## clean W(110) surface, reaction C6H6 → C6H5* + H* (by C-H scission), 1.13 nm² cell, gas at 10 Pa
transition-state theory on rev-vdW-DF2//r2SCAN+rVV10 results
remark: this method missed its lab check on sticking probabilities; assumes that the H is carried off
log10 of the net rate per site in s⁻¹, ignoring competing reactions (150 °C): 4.3
log10 of the net rate per site in s⁻¹, ignoring competing reactions (250 °C): 4.4
log10 of the net rate per site in s⁻¹, ignoring competing reactions (350 °C): 4.4
log10 of the net rate per site in s⁻¹, ignoring competing reactions (450 °C): 4.3

## OH-terminated amorphous SiO2 (4.1 OH nm⁻²), reaction O-H* + Ru(EtCp)2 → O-Ru(EtCp)* + EtCpH (Ru(EtCp)2 = bis(ethylcyclopentadienyl)ruthenium) at a full inhibitor layer of methanesulfonic acid (bound by MeSO3H + OH* → CH3SO3* + H2O; 3.4 per nm²), 1.45 nm² cell, gas at 10 Pa
transition-state theory on r2SCAN+rVV10 results
remark: not checked against measurements; a spectator ligand has slipped on or left its metal; one patch of a glass that a learned potential made; the slab has a lower form; with estimated vibrations
log10 of the net rate per site in s⁻¹, ignoring competing reactions (150 °C): -38.3
log10 of the net rate per site in s⁻¹, ignoring competing reactions (250 °C): -31.6
log10 of the net rate per site in s⁻¹, ignoring competing reactions (350 °C): -27.1

## OH-terminated amorphous Al2O3 (7.2 OH nm⁻²), reaction triazole* → triazole at a full inhibitor layer of 1,2,4-triazole (bound by triazole + OH* → C2H2N3* + H2O; 2.7 per nm²), 1.11 nm² cell
transition-state theory on HSE06-D3(BJ)//r2SCAN+rVV10 results
remark: r2SCAN+rVV10 missed its lab check on layers' densities and losses; one patch of a glass that a learned potential made; the saddle may be that of another motion; the slab has a lower form
log10 of the net rate per site in s⁻¹, ignoring competing reactions (150 °C): -2.1
log10 of the net rate per site in s⁻¹, ignoring competing reactions (250 °C): 1.7
log10 of the net rate per site in s⁻¹, ignoring competing reactions (350 °C): 4.3
log10 of the net rate per site in s⁻¹, ignoring competing reactions (450 °C): 6.2

## bare Ru(0001), reaction [C4H9S]* + CoCp(CO)2 → [C4H9S]Co(C5H5)(CO)* + CO (CoCp(CO)2 = dicarbonyl(cyclopentadienyl)cobalt) at a full inhibitor layer of butanethiol (bound by BuSH → C4H9S* + ½ H2; 5.7 per nm²), less one molecule per cell,, 1.57 nm² cell, gas at 10 Pa
transition-state theory on r2SCAN+rVV10 results
remark: not checked against measurements; a spectator ligand has slipped on or left its metal; from a constrained structure, not a true saddle; other bonds change too; the top may be a constrained point on the way into the layer; with estimated vibrations
log10 of the net rate per site in s⁻¹, ignoring competing reactions (150 °C): -7.5
log10 of the net rate per site in s⁻¹, ignoring competing reactions (250 °C): -6.3
log10 of the net rate per site in s⁻¹, ignoring competing reactions (350 °C): -5.4

## bare TiN(100), reaction Mo(cht)(CO)3 → C10H7MoO3* + H* (by C-H scission, on the surface's metal atoms; Mo(cht)(CO)3 = tricarbonyl(cycloheptatriene)molybdenum), 1.16 nm² cell, gas at 10 Pa
transition-state theory on r2SCAN+rVV10 results
remark: this method missed its lab check on sticking probabilities; assumes that the H is carried off; the adsorbed molecule has a nearly broken bond; with estimated vibrations
log10 of the net rate per site in s⁻¹, ignoring competing reactions (150 °C): -6.0
log10 of the net rate per site in s⁻¹, ignoring competing reactions (250 °C): -2.5
log10 of the net rate per site in s⁻¹, ignoring competing reactions (350 °C): -0.1
log10 of the net rate per site in s⁻¹, ignoring competing reactions (450 °C): 1.5

## amorphous Si3N4 with 4.3 NH2 and 4.3 NH per nm², reaction N-H* + Ru(EtCp)2 → N-Ru(EtCp)* + EtCpH (Ru(EtCp)2 = bis(ethylcyclopentadienyl)ruthenium) at a full inhibitor layer of hexafluoroacetylacetone (enol) (bound by Hhfac + NH2* → C5HO2F6* + NH3; 1.7 per nm²), less one molecule per cell,, 1.16 nm² cell, gas at 10 Pa
transition-state theory on HSE06-D3(BJ)//r2SCAN+rVV10 results
remark: not checked against measurements; its edge-sharing tetrahedra may be unusually reactive; one patch of a glass that a learned potential made; the slab has a lower form; with estimated vibrations
log10 of the net rate per site in s⁻¹, ignoring competing reactions (150 °C): -19.6
log10 of the net rate per site in s⁻¹, ignoring competing reactions (250 °C): -16.0
log10 of the net rate per site in s⁻¹, ignoring competing reactions (350 °C): -13.6

## OH-terminated amorphous HfO2 (6.7 OH nm⁻²), reaction O-[C4H12NSi]* + Hf(NMe2)4 → O-Hf(NMe2)3* + [C4H12NSi]NMe2 (Hf(NMe2)4 = tetrakis(dimethylamido)hafnium) at a full inhibitor layer of bis(dimethylamino)dimethylsilane (bound by SiMe2(NMe2)2 + H* → SiC4H12N* + C2H7N; 1.7 per nm²), less one molecule per cell,, 1.19 nm² cell, gas at 10 Pa
transition-state theory on HSE06-D3(BJ)//r2SCAN+rVV10 results
remark: not checked against measurements; from a constrained structure, not a true saddle; one patch of a glass that a learned potential made; other bonds change too; the separated products may be too high; with estimated vibrations
log10 of the net rate per site in s⁻¹, ignoring competing reactions (150 °C): -10.7
log10 of the net rate per site in s⁻¹, ignoring competing reactions (250 °C): -7.4
log10 of the net rate per site in s⁻¹, ignoring competing reactions (350 °C): -7.0

## clean Cu(111) surface, reaction [C5H4N]* + Ru(tmm)(CO)3 → [C5H4N]Ru(tmm)(CO)2* + CO (Ru(tmm)(CO)3 = tricarbonyl(trimethylenemethane)ruthenium) at a full inhibitor layer of pyridine (bound by pyridine → C5H4N* + ½ H2; 4.7 per nm²), 1.48 nm² cell, gas at 10 Pa
transition-state theory on r2SCAN+rVV10 results
remark: not checked against measurements; from a constrained structure, not a true saddle; the final products' energy is unknown; with estimated vibrations
log10 of the net rate per site in s⁻¹, ignoring competing reactions (150 °C): -36.8
log10 of the net rate per site in s⁻¹, ignoring competing reactions (250 °C): -29.9
log10 of the net rate per site in s⁻¹, ignoring competing reactions (350 °C): -25.2